B2GP-PLYP-D3(BJ)//ωB97X-D3(BJ) predicts that the gas-phase ion-pair formation e⁻ + ZrCl3(NMe2) → ZrCl3⁻ + NMe2⁺ + e⁻ (remark: not checked against measurements; a ground state's spin is unsure; spin-contaminated; the ion is taken intact, though it has a lower isomer) has an Eth (thermochemical, 0 K) of 11.51 eV.
PBE0-D3(BJ)//ωB97X-D3(BJ) gives the gas-phase dissociative ionization e⁻ + GeH2(tBu) → GeH(tBu)⁺ + H + 2 e⁻ (remark: not checked against measurements) an Eth (thermochemical, 0 K) of 10.04 eV.
ωB97M-V//ωB97X-D3(BJ) gives the gas-phase dissociative ionization e⁻ + ZrCp2Cl2 → ZrCp2Cl⁺ + Cl + 2 e⁻ (remark: not checked against measurements) an Eth (thermochemical, 0 K) of 10.47 eV.
ωB97M-V//ωB97X-D3(BJ) gives the gas-phase dissociative ionization e⁻ + SiH2(tBu) → SiH2 + tBu⁺ + 2 e⁻ (remark: not checked against measurements) an Eth (thermochemical, 0 K) of 8.84 eV.
B2GP-PLYP-D3(BJ)//ωB97X-D3(BJ) gives the gas-phase DEA reaction TiH₂ + e⁻ → TiH⁻ + H (remark: not checked against measurements) an Eth (thermochemical, 0 K) of 2.02 eV.
PBE0-D3(BJ)//ωB97X-D3(BJ) gives the polar dissociation of an isolated GeHBr molecule to GeBr⁺ and H⁻ by electron impact (remark: not checked against measurements) an Eth (thermochemical, 0 K) of 9.42 eV.
ωB97M-V//ωB97X-D3(BJ) gives the electron-attachment-induced cleavage of vapor-phase GeH₂(NH₃) into neutral GeH(NH₃) and the atomic hydrogen anion (remark: not checked against measurements) an Eth (thermochemical, 0 K) of 2.24 eV.
r2SCAN-D4//ωB97X-D3(BJ) predicts that the gas-phase dissociative electron attachment e⁻ + GaCl2(Me-amd) → GaCl(Me-amd) + Cl⁻ (Me-amd: N,N'-dimethylacetamidinato) (remark: not checked against measurements) has an Eth (thermochemical, 0 K) of 0.87 eV.
ωB97M-V//ωB97X-D3(BJ) gives the gas-phase dissociative electron attachment e⁻ + iPr-fmd → (CH3)2CHNCHN⁻ + iPr (parent molecule: the neutral radical of the N,N'-diisopropylformamidinato ligand) (remark: not checked against measurements) an Eth (thermochemical, 0 K) of 1.33 eV.
B2GP-PLYP-D3(BJ)//ωB97X-D3(BJ) predicts that electron-impact cracking of CH₂SH gas to CH₂⁺ + SH + 2e⁻ (parent molecule: sulfanylmethyl radical) (remark: not checked against measurements) has an Eth (thermochemical, 0 K) of 14.01 eV.
ωB97M-V//ωB97X-D3(BJ) predicts that the gas-phase dissociative ionization e⁻ + Cu(nacnac)(PH3) → Cu(PH3)⁺ + nacnac + 2 e⁻ (nacnac: N,N'-dimethyl-2,4-pentanediiminato) (remark: not checked against measurements) has an Eth (thermochemical, 0 K) of 9.85 eV.
B2GP-PLYP-D3(BJ)//ωB97X-D3(BJ) gives electron ionization of gaseous Ir(CO)(NH₃) with neutral loss of Ir(CO) to leave NH₃⁺ and 2 free electrons (remark: not checked against measurements) an Eth (thermochemical, 0 K) of 11.88 eV.
ωB97M-V//ωB97X-D3(BJ) predicts that the gas-phase dissociative electron attachment e⁻ + AsH2(OSiMe3) → AsH(OSiMe3) + H⁻ (remark: not checked against measurements) has an Eth (thermochemical, 0 K) of 2.14 eV.
r2SCAN-D4//ωB97X-D3(BJ) predicts that the gas-phase dissociative electron attachment e⁻ + InH2(OSiMe3) → InH(OSiMe3)⁻ + H (remark: not checked against measurements) has an Eth (thermochemical, 0 K) of 0.85 eV.
r2SCAN-D4//ωB97X-D3(BJ) predicts that the gas-phase dissociative ionization e⁻ + BCl2(OH) → BCl2 + OH⁺ + 2 e⁻ (remark: not checked against measurements) has an Eth (thermochemical, 0 K) of 19.02 eV.
PBE0-D3(BJ)//ωB97X-D3(BJ) gives dissociative ionization of gas-phase RuBr(CO)₄ by electron impact to give Ru(CO)₄⁺ + Br + 2e⁻ (remark: not checked against measurements) an Eth (thermochemical, 0 K) of 9.90 eV.